delafossite ScCuO2 [R-3m, no. 166], cadmium-for-copper substitution, 1 in 7
functional: optPBE-vdW
remark: doubtful
net spin moment of the cell: 0.480 μB
largest spin moment on one atom: 0.093 μB

Na3Ba3PBi2 [P31m, no. 157], neutral phosphorus interstitial, 27-atom cell
functional: r2SCAN
net spin moment of the cell: 1 μB
largest spin moment on one atom: 0.173 μB